r2SCAN ΔSCF on r2SCAN+rVV10 geometries predicts that a surface Ta atom (bonded to 5 N, and to 2 C of the adsorbate; 0.6 Å below the adsorbate-free surface's top heavy atom) beside intact adsorbed MgCp2 on distorted, bare (100) slab of cubic TaN (coverage 0.65 per nm²) (remark: its lab check passed, but had no case like this; the thin slab distorts; the surface is metastable, as it has a lower form; partly dissociated, with a bond stretched by over 18%; the slab is probably too thin, so it may be 0.4 eV off) has a Ta 4f7/2 binding energy shift relative to the substrate peak of -0.08 eV, a Ta 4f7/2 initial-state shift vs. the substrate line of -0.18 eV and a final-state (screening) contribution to the Ta 4f7/2 binding energy shift from the substrate line of 0.10 eV.
RPBE ΔSCF on r2SCAN+rVV10 geometries gives a Ta atom (in F4Ta; bonded to 4 F, and to Si of the surface) of reacted TaF5 (split into F4Ta (on Si) and F (on Si)) on bare Pnma-NiSi(010) (shortest cell edge along b) (coverage 0.89 per nm²) (remark: not checked against measurements; the thin slab distorts; the surface is metastable, as it has a lower form; other products may be lower; less sure for a transition metal in a compound) a shift in Ta 4f7/2 core ionisation energy (binding energy plus adsorbate-free surface work function) relative to tantalum attached to 5 F in TaF5 gas of -5.64 eV.